Simulation summary

DFT-r2SCAN predicts that CsSbO2 (#15) has a largest ωLO among the polar modes of 654 cm^-1.